Simulation summary

[transition-state theory on r2SCAN+rVV10] SiO2(101) surface (α-cristobalite) bearing 4.9 OH/nm² as single silanols, reaction O-ZnMe* + H → O-Zn(CH2)* + H2 (hydrogen abstraction by a radical; following O-H* + ZnMe2 → O-ZnMe* + CH4; the grafted Zn is bonded to one O of the surface), surface cell area 1.63 nm² (remark: not checked against measurements): log rate (base 10, s⁻¹ per free site) with the gas at 1 Torr as the initial state, at 100 °C = 4.1, log rate (base 10, s⁻¹ per free site) with the gas at 1 Torr as the initial state, at 200 °C = 4.2, log rate (base 10, s⁻¹ per free site) with the gas at 1 Torr as the initial state, at 300 °C = 4.2, log rate (base 10, s⁻¹ per free site) with the gas at 1 Torr as the initial state, at 400 °C = 4.3
[rev-vdW-DF2//r2SCAN+rVV10] diamond(100)-(2×1):H, one H per dimer carbon atom, etch step (*C)2(*CH)CH + H2O(g) → (*C)2(*CH)C(OH) + H2(g) (H2O replacing H), 1.01 nm² supercell (remark: not checked against measurements): reactant adsorption energy (negative if bound) = -0.10 eV, relative energy of the separated products (separated reactants = 0) = 0.73 eV, ΔE (separated reactants → adsorbed products) = 0.67 eV, energy required to desorb the volatile reaction product = 0.06 eV